Computed values

1. zinc indium oxide (Zn2In2O5) (P6_3/mmc, no. 194), +2% biaxial strain in the (0001) plane: GGA-PBEsol lattice strain perpendicular to the (0001) planes -1.722 %
2. KCaCO3F (P-6m2), +2% biaxial strain in the (0001) plane: r²SCAN lattice strain perpendicular to the (0001) planes -0.878 %
3. niobium molybdenum nitride (Nb5MoN6) (P-6m2, no. 187), -0.8% biaxial strain in the (0001) plane: GGA-PBEsol lattice strain perpendicular to the (0001) planes 0.357 %
4. TaMoCSi (R3m), +1.6% biaxial strain in the (0001) plane: r²SCAN lattice strain perpendicular to the (0001) planes -2.104 %